Computed values

With HSE06 on r2SCAN+rVV10 geometries, we obtain for a freestanding (001)-oriented tetragonal HfO₂ (P42/nmc) thin film with a thickness of 6 cation layers (indexed on a 3.6 × 3.6 × 5.2 Å cell, with 2 HF taken up on each face per 25 Å² cell) (remark: not checked against measurements; it may have no barrier to the lower form; sensitive to the arrangement of H; only metastable) an absolute value of the vacuum-level discontinuity across the film of 0.02 eV and a Δ(E_vac − E_VBM) relative to the bare film (bulk VBM, mean of the two faces) of -0.36 eV.
Calculations on an antipolar o-Hf₀.₅Zr₀.₅O₂ (100) film (Pbca, freestanding, 6 cation layers thick) (indexed on a 10.0 × 5.2 × 5.1 Å cell, Hf and Zr in alternate planes, with 2 × (O replaced by NH) on each face per 27 Å² cell) with LDA on r2SCAN+rVV10 geometries (remark: not checked against measurements; sensitive to the arrangement of H) yield an absolute value of the vacuum-level discontinuity across the film of 0.00 eV.
Calculations on a free-standing (-111) film of 5 cation layers cut from monoclinic (P21/c) ZrO2 (with 2 H2O taken up on each face per 44 Å² cell) with r2SCAN on r2SCAN+rVV10 geometries (remark: not checked against measurements; sensitive to the arrangement of H) yield an absolute value of the vacuum-level discontinuity across the film of 0.00 eV.
With r2SCAN on r2SCAN+rVV10 geometries, we obtain for an unsupported monoclinic θ-Al₂O₃(001) film (C2/m, 6 cation layers) (indexed on a 11.8 × 2.9 × 5.6 Å cell, 2×1 cell, with 2 NH3 taken up on each face per 34 Å² cell) (remark: not checked against measurements; sensitive to the arrangement of H) an absolute value of the vacuum-level discontinuity across the film of 0.00 eV.